DFT results

| formula | symmetry | case | method | mean distance to the nearest neighbour [Å] | distance between the film's outermost nuclei [Å] | shortest distance between two atoms [Å] |
|---|---|---|---|---|---|---|
| (100) zirconium orthosilicate surface | I-4m2, tetragonal | 3.7 Å thick film | DFT (PBEsol) | 1.764 | 2.601 | 1.672 |